Relaxed structures from a DFT study of these cases:
- an N dangling bond (backed by two Si) with added F near the interface of Si2N2O on Si(001)
- an N dangling bond (backed by two Si) near the interface of Si2N2O on Si(001)

They can include metastable forms and reference structures, such as a clean host or a free molecule. Learned potentials proposed many of the starting structures, and made any amorphous part.

A periodic cell (FH7N50O25Si161), relaxed in r2SCAN:
244
Lattice="11.5491 0 0 0 11.5491 0 -0.0578 0.2343 28.0609" pbc="T T T"
O 7.361 7.47 0.136
N 11.325 0.232 0.165
N 3.501 3.335 0.356
Si 9.494 3.915 0.718
Si 6.538 11.487 0.675
Si 1.381 0.334 0.889
Si 5.102 3.705 0.913
Si 5.887 7.632 0.874
Si 1.368 7.765 0.91
Si 9.702 0.099 0.985
Si 10.483 7.808 0.995
Si 2.075 4.024 1.138
Si 1.9 9.808 2.036
Si 5.817 1.816 2.099
Si 9.623 5.871 2.079
Si 5.961 9.648 2.1
Si 9.528 2.064 2.248
Si 5.581 5.709 2.188
Si 9.758 9.675 2.251
Si 1.672 2.086 2.408
Si 1.923 5.979 2.367
Si 7.643 5.814 3.443
Si 3.898 9.759 3.377
Si 3.809 1.919 3.479
Si 7.626 1.991 3.587
Si 11.473 5.774 3.598
Si 7.787 9.618 3.568
Si 0.095 9.748 3.614
Si 11.361 2.043 3.74
Si 3.825 5.926 3.693
Si 3.829 0.048 4.881
Si 3.833 3.879 4.868
Si 7.672 3.938 4.894
Si 7.683 7.703 4.91
Si 11.534 7.766 4.915
Si 3.867 7.897 4.912
Si 7.699 11.582 4.907
Si 11.513 0.076 5.01
Si 11.476 3.947 5.048
Si 5.744 3.936 6.247
Si 1.927 0.073 6.292
Si 5.758 0.061 6.252
Si 1.928 3.893 6.27
Si 9.541 3.935 6.335
Si 9.604 7.749 6.294
Si 1.925 7.785 6.269
Si 5.769 7.802 6.297
Si 9.579 11.595 6.331
Si 1.923 1.996 7.65
Si 5.762 2.009 7.606
Si 1.94 5.827 7.609
Si 5.736 5.841 7.634
Si 9.581 1.995 7.663
Si 9.587 5.84 7.687
Si 1.9 9.699 7.652
Si 5.763 9.724 7.66
Si 9.576 9.675 7.681
Si -0.019 1.999 8.993
Si 3.848 2.022 8.991
Si 7.657 2.005 9.011
Si 0.012 5.8 8.979
Si 3.824 5.817 9.011
Si 7.65 5.833 9.025
Si -0.019 9.69 9.016
Si 3.83 9.714 9.017
Si 7.658 9.72 9.052
Si 0.006 7.721 10.318
Si 3.826 7.753 10.329
Si -0.017 0.092 10.359
Si 3.838 0.125 10.363
Si 7.661 0.117 10.405
Si -0.004 3.898 10.394
Si 3.819 3.903 10.413
Si 7.663 3.901 10.41
Si 7.645 7.763 10.356
Si 9.615 7.726 11.633
Si 9.616 0.104 11.724
Si 1.913 0.162 11.718
Si 5.721 7.723 11.707
Si 1.918 7.757 11.691
Si 5.728 0.126 11.77
Si 1.895 3.896 11.811
Si 5.735 3.88 11.789
Si 9.614 3.891 11.76
Si 1.906 9.741 12.95
Si 9.626 9.653 12.944
Si 5.697 9.674 12.985
Si 5.748 5.812 13.114
Si 1.923 5.869 13.111
Si 9.576 5.857 13.056
Si 9.659 1.979 13.174
Si 1.89 1.994 13.257
Si 5.722 2.009 13.252
Si 7.67 9.54 14.203
Si 3.773 9.697 14.336
Si 0.001 9.824 14.276
Si 11.495 5.988 14.386
Si 7.736 1.935 14.522
Si 3.852 5.797 14.507
Si 7.679 5.772 14.467
Si -0.031 2.038 14.688
Si 3.789 1.983 14.704
Si 7.66 11.366 15.591
Si 7.601 7.745 15.73
Si 3.777 7.801 15.714
Si -0.017 7.994 15.662
Si 0.002 4.187 15.848
Si 7.823 3.882 15.9
Si 3.798 11.441 15.908
Si 11.44 11.492 15.937
Si 3.806 3.998 16.083
Si 9.561 8.216 16.902
Si 5.847 10.69 16.893
Si 1.857 7.864 17.078
Si 5.65 8.175 17.054
Si 5.897 3.658 17.217
Si 9.368 11.121 17.162
Si 9.738 4.413 17.32
Si 1.799 4.64 17.326
Si 1.828 11.105 17.254
O 9.29 1.008 18.001
N 1.689 6.301 18.027
N 1.908 9.444 17.976
N 9.106 9.588 18.044
N 6.088 2.187 18.26
H 10.08 3.346 18.284
O 5.312 7.261 18.421
O 1.491 3.504 18.492
Si 9.768 6.577 18.46
N 1.931 0.658 18.602
N 6.306 4.687 18.611
Si 6.158 0.49 18.725
N 8.26 7.152 19.088
Si 1.726 2.202 19.42
Si 5.488 5.963 19.402
Si 8.853 1.461 19.485
Si 6.642 3.262 19.5
Si 8.297 8.85 19.463
N 11.019 7.038 19.643
N 4.859 11.21 19.607
Si 3.317 0.339 19.71
Si 1.115 6.551 19.68
Si 1.656 9.453 19.68
N 7.504 0.477 19.875
H 7.908 6.671 19.91
O 6.81 9.384 19.901
N 3.371 2.047 19.963
N 8.241 3.019 19.969
N 4.095 5.127 19.982
O 0.075 9.653 20.018
N 2.102 7.909 20.34
O 10.124 1.169 20.446
N 2.517 10.625 20.603
Si 4.115 3.406 20.661
Si 10.851 8.397 20.713
Si 5.521 10.005 20.747
O 5.71 3.124 20.838
N 1.335 5.313 20.787
O 6.254 6.448 20.816
N 0.807 2.486 20.938
N 9.23 8.794 20.93
Si 2.996 5.468 21.238
N 4.726 8.584 21.431
Si 7.495 0.341 21.592
Si 10.845 2.067 21.594
Si 8.43 3.27 21.686
O 10.043 3.496 21.787
Si 1.338 3.899 21.787
Si 3.07 8.132 21.809
N 3.056 3.876 21.874
N 6.036 11.126 21.988
H 7.696 4.447 22.132
Si 5.869 7.412 22.085
O -0.035 8.209 22.189
Si 2.419 10.779 22.277
N 8.726 10.993 22.339
N 8.033 1.776 22.493
N 3.068 6.58 22.511
Si 8.732 9.322 22.471
N 7.204 8.457 22.614
O 3.616 11.729 22.703
O 1.071 11.43 22.836
N 2.587 9.26 22.988
Si 5.135 0.322 23.215
N 10.749 1.427 23.22
Si 9.132 0.728 23.424
N 5.159 2.039 23.367
H 6.042 2.527 23.437
N 0.802 4.26 23.435
N 5.39 6.386 23.474
Si 11.096 8.078 23.754
Si 0.811 1.087 23.891
O 7.944 6.119 23.886
N 10.532 6.503 23.937
F 6.608 8.986 23.852
N 9.717 9.121 23.925
N 2.197 2.127 23.957
Si 3.777 5.976 23.996
Si 3.871 2.607 24.296
N 3.493 4.318 24.44
Si 11.311 5.102 24.42
Si 6.528 5.974 24.635
Si 2.197 9.368 24.648
Si 1.887 3.681 24.67
Si 9.211 5.959 24.836
N 0.877 8.225 24.849
N 5.4 11.376 24.813
H 1.781 10.707 24.937
N 8.505 11.567 24.912
N 9.863 4.36 25.013
H 5.414 10.403 25.081
O 6.566 4.455 25.206
Si 9.182 10.031 25.297
N 3.21 6.795 25.407
O 0.565 0.722 25.454
O 3.441 9.309 25.752
N 0.671 5.535 25.868
Si 1.511 6.988 25.875
O 6.431 7.053 25.851
N 4.124 2.079 25.966
Si 5.409 0.974 26.075
N 6.854 1.957 26.154
O 8.099 9.185 26.176
N 9.786 1.744 26.319
N 1.629 3.242 26.336
O 8.932 6.689 26.261
O 10.41 10.496 26.273
Si 8.249 0.985 26.374
Si 9.754 3.439 26.443
Si 10.972 0.481 26.54
Si 6.872 3.626 26.595
Si 7.702 7.694 26.636
Si 3.551 7.953 26.654
Si 2.939 2.435 27.143
Si 0.794 4.424 27.256
N 8.364 3.889 27.366
N 1.99 7.666 27.395
O 5.445 11.652 27.461
O 5.773 4.248 27.565
H 10.032 8.188 27.644
N 10.784 3.988 27.692
O 4.713 8.035 27.74
O 2.406 1.015 27.786
N 8.14 0.291 28.009

A periodic cell (FH7N50O25Si161), relaxed in HSE06:
244
Lattice="11.5491 0 0 0 11.5491 0 -0.0578 0.2343 28.0609" pbc="T T T"
O 7.349 7.485 0.127
N 11.327 0.227 0.161
N 3.508 3.325 0.366
Si 9.507 3.913 0.726
Si 6.546 11.5 0.675
Si 1.38 0.33 0.887
Si 5.103 3.699 0.93
Si 5.878 7.637 0.868
Si 1.363 7.756 0.91
Si 9.707 0.102 0.979
Si 10.48 7.805 1.015
Si 2.083 4.016 1.14
Si 1.893 9.803 2.037
Si 5.822 1.814 2.116
Si 9.625 5.867 2.094
Si 5.959 9.654 2.096
Si 5.58 5.714 2.191
Si 9.536 2.062 2.252
Si 9.758 9.681 2.256
Si 1.675 2.081 2.409
Si 1.923 5.974 2.369
Si 7.641 5.814 3.449
Si 3.895 9.761 3.375
Si 3.81 1.915 3.484
Si 7.634 1.992 3.595
Si 11.476 5.772 3.603
Si 7.784 9.62 3.568
Si 0.094 9.747 3.618
Si 11.366 2.042 3.745
Si 3.825 5.928 3.696
Si 3.828 0.045 4.885
Si 3.833 3.878 4.868
Si 7.673 3.939 4.899
Si 7.682 7.705 4.911
Si 11.533 7.764 4.916
Si 3.865 7.9 4.913
Si 7.7 11.582 4.91
Si 11.514 0.075 5.013
Si 11.479 3.945 5.053
Si 5.743 3.936 6.249
Si 1.927 0.072 6.296
Si 5.757 0.061 6.254
Si 1.931 3.893 6.272
Si 9.543 3.936 6.338
Si 9.603 7.749 6.295
Si 1.924 7.786 6.27
Si 5.767 7.803 6.297
Si 9.579 11.594 6.333
Si 5.761 2.008 7.608
Si 1.94 5.827 7.609
Si 5.734 5.841 7.634
Si 1.922 1.996 7.652
Si 9.58 1.994 7.665
Si 9.586 5.841 7.689
Si 1.898 9.698 7.654
Si 5.762 9.724 7.661
Si 9.576 9.675 7.682
Si 3.848 2.022 8.992
Si 7.656 2.005 9.012
Si 11.529 2 8.994
Si 0.011 5.8 8.979
Si 3.822 5.817 9.012
Si 7.648 5.833 9.025
Si 3.829 9.715 9.017
Si 11.529 9.69 9.017
Si 7.657 9.72 9.052
Si 0.005 7.721 10.318
Si 3.824 7.755 10.328
Si -0.019 0.092 10.359
Si 3.836 0.125 10.363
Si 7.659 0.117 10.405
Si -0.006 3.898 10.395
Si 3.816 3.904 10.414
Si 7.66 3.901 10.41
Si 7.643 7.764 10.356
Si 9.614 7.726 11.632
Si 9.614 0.104 11.723
Si 1.911 0.163 11.717
Si 5.718 7.726 11.705
Si 1.916 7.757 11.69
Si 5.726 0.127 11.77
Si 1.893 3.896 11.811
Si 5.732 3.881 11.788
Si 9.612 3.891 11.759
Si 1.906 9.741 12.948
Si 9.626 9.653 12.943
Si 5.694 9.676 12.985
Si 5.744 5.816 13.109
Si 1.92 5.869 13.111
Si 9.574 5.858 13.054
Si 9.657 1.979 13.173
Si 1.887 1.993 13.256
Si 5.718 2.009 13.25
Si 7.668 9.543 14.199
Si 3.771 9.695 14.335
Si 0.001 9.824 14.275
Si 11.492 5.99 14.386
Si 7.732 1.938 14.519
Si 3.849 5.798 14.504
Si 7.673 5.778 14.461
Si 3.786 1.98 14.702
Si 11.515 2.036 14.687
Si 7.656 11.367 15.588
Si 3.772 7.801 15.715
Si 7.598 7.751 15.724
Si -0.021 7.997 15.662
Si -0.002 4.187 15.845
Si 7.814 3.89 15.891
Si 3.794 11.436 15.907
Si 11.439 11.489 15.938
Si 3.803 3.997 16.076
Si 9.555 8.225 16.901
Si 5.845 10.684 16.891
Si 5.65 8.171 17.049
Si 1.851 7.862 17.081
Si 5.893 3.654 17.217
Si 9.365 11.122 17.159
Si 9.726 4.426 17.305
Si 1.797 4.638 17.324
Si 1.828 11.099 17.261
O 9.29 1.002 18.004
N 1.686 6.298 18.025
N 1.906 9.44 17.98
N 9.105 9.592 18.038
N 6.086 2.184 18.256
H 10.046 3.358 18.272
O 5.32 7.248 18.409
O 1.498 3.492 18.481
Si 9.769 6.586 18.453
N 1.938 0.651 18.608
N 6.302 4.678 18.61
Si 6.157 0.489 18.724
N 8.263 7.161 19.082
Si 1.73 2.201 19.421
Si 5.488 5.958 19.399
Si 8.849 1.458 19.484
Si 6.639 3.253 19.498
Si 8.301 8.856 19.458
N 11.021 7.036 19.637
N 4.861 11.209 19.603
Si 3.319 0.335 19.712
Si 1.116 6.549 19.678
Si 1.66 9.449 19.683
N 7.498 0.48 19.874
H 7.901 6.68 19.897
O 6.816 9.393 19.901
N 3.37 2.043 19.968
N 8.24 3.015 19.963
N 4.098 5.121 19.981
O 0.084 9.645 20.028
N 2.105 7.903 20.338
O 10.12 1.171 20.444
N 2.529 10.616 20.608
Si 4.116 3.406 20.658
Si 10.852 8.39 20.709
Si 5.527 10.011 20.747
O 5.708 3.119 20.835
N 1.341 5.31 20.783
O 6.251 6.451 20.81
N 0.805 2.489 20.933
N 9.233 8.797 20.923
Si 2.999 5.469 21.233
N 4.73 8.589 21.429
Si 7.495 0.342 21.59
Si 10.843 2.067 21.589
Si 8.431 3.262 21.678
O 10.041 3.492 21.78
Si 1.342 3.896 21.787
Si 3.075 8.135 21.801
N 3.058 3.878 21.872
N 6.034 11.135 21.987
H 7.696 4.437 22.128
Si 5.868 7.413 22.081
O 11.502 8.187 22.187
Si 2.424 10.775 22.283
N 8.721 10.991 22.338
N 8.038 1.771 22.488
N 3.086 6.582 22.5
Si 8.731 9.319 22.463
N 7.196 8.464 22.623
O 3.62 11.717 22.724
O 1.083 11.442 22.831
N 2.579 9.252 22.985
Si 5.138 0.326 23.222
N 10.751 1.424 23.211
Si 9.137 0.726 23.416
N 5.154 2.041 23.373
H 6.035 2.532 23.435
N 0.798 4.26 23.431
N 5.394 6.389 23.475
Si 11.089 8.071 23.751
F 6.612 8.988 23.831
Si 0.814 1.094 23.886
O 7.946 6.108 23.891
N 9.719 9.124 23.917
N 2.192 2.141 23.958
Si 3.78 5.98 23.99
N 10.527 6.499 23.954
Si 3.863 2.61 24.297
N 3.49 4.324 24.439
Si 11.309 5.096 24.42
Si 6.53 5.983 24.64
Si 2.183 9.355 24.644
Si 1.884 3.697 24.678
Si 9.207 5.953 24.848
N 0.87 8.21 24.844
N 5.416 11.386 24.819
H 1.744 10.689 24.924
N 8.519 11.577 24.911
N 9.866 4.361 25.025
H 5.416 10.417 25.093
O 6.569 4.476 25.236
Si 9.189 10.038 25.288
O 0.564 0.72 25.445
N 3.208 6.805 25.397
O 6.435 7.076 25.84
O 3.419 9.313 25.757
N 0.697 5.509 25.853
Si 1.513 6.978 25.866
N 4.126 2.085 25.966
Si 5.42 0.99 26.073
N 6.867 1.968 26.154
O 8.114 9.188 26.168
N 9.794 1.747 26.323
N 1.637 3.235 26.34
O 8.923 6.688 26.267
O 10.413 10.499 26.267
Si 8.258 0.991 26.375
Si 10.975 0.481 26.535
Si 9.763 3.44 26.454
Si 6.884 3.631 26.61
Si 7.703 7.704 26.632
Si 3.538 7.956 26.652
Si 2.944 2.432 27.147
Si 0.805 4.415 27.256
N 8.378 3.886 27.379
N 1.979 7.653 27.392
O 5.455 11.678 27.463
O 5.792 4.233 27.594
N 10.793 3.993 27.697
O 4.698 8.029 27.74
H 10.022 8.175 27.665
O 2.408 1.014 27.792
N 8.145 0.299 28.009
